rev-vdW-DF2 predicts that HCOO adsorbed on Ir(111) precovered with 7.8 CO per nm² (1.03 nm² cell) has a d_min(O–Ir), adsorbate O to surface Ir of 2.12 Å, an oxygen–carbon bond length in the adsorbate of 1.27 Å and a carbon–hydrogen bond length in the adsorbate of 1.10 Å.